Simulation summary

Compound, Case, Theory, Remark, Quadrupole coupling eQVzz/h of ⁹¹Zr [MHz]
monoclinic zirconium(IV) oxide, "complex of a vacancy on the oxygen sublattice and a vacancy on the oxygen sublattice, charge -1, spin 1/2, on the O site with 4 Zr at a mean 2.21 Å and the O site with 4 Zr at a mean 2.21 Å, about Ci symmetry, nucleus: Zr with 6 O at 2.05 to 2.29 Å, 3.36 Å from the atom with the most spin, mean of 2 alike", r²SCAN on HSE06 geometries, not checked against measurements, -33.1